DFT results

Crystal; System; Method; Remark; Result
free-standing α-Al₂O₃(0001) slab (corundum, R3̄c) with 12 cation layers; clean slab, indexed to a 4.8 × 4.8 × 13.0 Å bulk cell; r2SCAN+rVV10; not checked against measurements; "mean bond length of O bound to 3 cations (at the surface) 1.79 Å; mean Bader charge of O bound to 3 cations (at the surface) -1.65 e"
free-standing (01-11) film of 4 cation layers cut from hexagonal (P-3m1) La2O3; clean slab, indexed to a 3.9 × 3.9 × 6.1 Å bulk cell; r2SCAN+rVV10; not checked against measurements; "mean bond length of O bound to 3 cations (at the surface) 2.35 Å; mean Bader charge of O bound to 3 cations (at the surface) -1.37 e; mean bond length of O bound to 4 cations (at the surface) 2.35 Å; mean Bader charge of O bound to 4 cations (at the surface) -1.34 e; mean bond length of O bound to 5 cations (at the surface) 2.70 Å; mean Bader charge of O bound to 5 cations (at the surface) -1.44 e"
Pca2_1 HfO₂ (011) slab in vacuum (8 cation layers); P ∥ c, 2 × (O → 2 F) per face, 37 Å² cell; r2SCAN+rVV10; not checked against measurements; "mean bond length of O bound to 3 cations (at the polarization's positive face) 2.08 Å; mean Bader charge of O bound to 3 cations (at the polarization's positive face) -1.29 e"
a free-standing (101) film of 3 cation layers cut from tetragonal (P42/nmc) Hf0.5Zr0.5O2; indexed on a 3.6 × 3.6 × 5.2 Å cell, Hf and Zr in alternate planes, in-plane lattice relaxed, with areas as cut, bare; r2SCAN+rVV10; "not checked against measurements; the film left that phase as it relaxed, and what it became depends on the search"; "mean bond length of O bound to 3 cations (at the surface) 2.17 Å; mean Bader charge of O bound to 3 cations (at the surface) -1.34 e; mean bond length of O bound to 4 cations (at the surface) 2.17 Å; mean Bader charge of O bound to 4 cations (at the surface) -1.35 e"
Pca2_1 ZrO₂ (101) slab in vacuum (8 cation layers); polar axis: c, cell area: 37 Å², adsorbed H₂O: 4 per face, H⁺ moved from positive to negative face: 1; r2SCAN+rVV10; not checked against measurements; "mean bond length of O bound to 3 cations (at the polarization's negative face) 2.13 Å; mean Bader charge of O bound to 3 cations (at the polarization's negative face) -1.31 e; mean bond length of OH bound to 1 cation (at the polarization's negative face) 2.16 Å; mean Bader charge of OH bound to 1 cation (at the polarization's negative face) -0.68 e; mean bond length of OH bound to 2 cations (at the polarization's negative face) 2.24 Å; mean Bader charge of OH bound to 2 cations (at the polarization's negative face) -0.71 e"
unsupported 3-cation-layer slab model of the (110) surface of cubic fluorite CeO₂ (Fm-3m); pristine surface; r2SCAN+rVV10; not checked against measurements; "mean bond length of O bound to 3 cations (at the surface) 2.33 Å; mean Bader charge of O bound to 3 cations (at the surface) -1.16 e"
freestanding anatase (I41/amd) TiO₂ (100) slab with 8 cation layers; double-sided adsorption, 4 HF per side per (2×1) cell of 72 Å²; r2SCAN+rVV10; not checked against measurements; "mean bond length of O bound to 3 cations (at the surface) 1.95 Å; mean Bader charge of O bound to 3 cations (at the surface) -1.18 e; mean bond length of OH bound to 2 cations (at the surface) 2.00 Å; mean Bader charge of OH bound to 2 cations (at the surface) -0.60 e; mean bond length of H2O bound to 1 cation (at the surface) 2.16 Å; mean Bader charge of H2O bound to 1 cation (at the surface) 0.07 e"
a free-standing (100) film of 3 cation layers cut from body-centred tetragonal (P42/mnm) ZnO; indexed on a 5.5 × 5.5 × 3.3 Å cell, bare; r2SCAN+rVV10; not checked against measurements; "mean bond length of O bound to 3 cations (at the surface) 1.87 Å; mean Bader charge of O bound to 3 cations (at the surface) -1.24 e; mean bond length of O bound to 4 cations (at the surface) 1.96 Å; mean Bader charge of O bound to 4 cations (at the surface) -1.26 e"
a free-standing (01-12) film of 7 cation layers cut from α (corundum, R-3c) Ga2O3; indexed on a 5.0 × 5.0 × 13.4 Å cell, bare; r2SCAN+rVV10; not checked against measurements; "mean bond length of O bound to 3 cations (at the face with the lower vacuum level) 1.94 Å; mean Bader charge of O bound to 3 cations (at the face with the lower vacuum level) -1.26 e; mean bond length of O bound to 4 cations (at the face with the lower vacuum level) 2.02 Å; mean Bader charge of O bound to 4 cations (at the face with the lower vacuum level) -1.29 e"